Q: What does optB88-vdW give for eta-Cu$_2$In (space group P6$_3$/mmc, #194) (remark: doubtful: it includes the strain energy of another functional's geometry)?
A: The E$_{form}$ is 0.10 eV per atom.
When it is measured, the formation enthalpy is -24 kJ/mol, or -0.0829 eV/atom (η).

Task: estimate the optB88-vdW result for ZrNb5N6 (space group P-6m2) (remark: doubtful: it includes the strain energy of another functional's geometry).
Answer: E$_{form}$ -1.40 eV per atom

Q: What does PBE give for Mo6AgS8 (space group R-3)?
A: The E$_{form}$ is -0.65 eV per atom.

Task: estimate the PBEsol result for Ba2MnMoO6 (space group P4/mmm).
Answer: E$_{form}$ -2.45 eV per atom

Task: estimate the PBE+U result for CsAlCrO4 (space group Imm2).
Answer: E$_{form}$ -2.52 eV per atom

Q: What does PBE give for NbSi4C5 (space group P3m1) (remark: doubtful: it includes the strain energy of another functional's geometry)?
A: The E$_{form}$ is -0.07 eV per atom.

Task: estimate the LDA result for HfNb$_2$N$_3$ (space group P$\bar{3}$m1, #164) (remark: doubtful: it includes the strain energy of another functional's geometry).
Answer: E$_{form}$ -1.69 eV per atom

Task: estimate the PET-OMAD-S (machine-learned potential) result for W3Ru (space group P2/m).
Answer: E$_{form}$ 0.14 eV per atom

Q: What does PBEsol give for HfSn$_2$TiO$_8$ (space group C2/m, #12)?
A: The E$_{form}$ is -2.57 eV per atom.

Q: What does PBE give for Mg$_2$PCl (space group R3m, #160)?
A: The E$_{form}$ is -0.88 eV per atom.

Q: What does PET-OMat-S (machine-learned potential) give for Hg$_4$S$_2$SeTe (space group P3m1, #156)?
A: The E$_{form}$ is -0.13 eV per atom.

Q: What does rSCAN give for SbGa$_4$PAs$_4$ (space group Cm, #8) (remark: doubtful: it includes the strain energy of another functional's geometry)?
A: The E$_{form}$ is -0.23 eV per atom.

Task: estimate the revPBE result for wurtzite SiGe (space group P63mc).
Answer: E$_{form}$ 0.05 eV per atom

Q: What does MACE-MPA-0 (machine-learned potential) give for CaZnAsI (space group Pmm2, #25)?
A: The E$_{form}$ is -0.79 eV per atom.

Q: What does PBEsol give for LiScS$_2$ (space group P$\bar{6}$m2, #187)?
A: The E$_{form}$ is -1.63 eV per atom.

Q: What does PET-OMAD-S (machine-learned potential) give for LiSnSb (space group Cmc21)?
A: The E$_{form}$ is -0.25 eV per atom.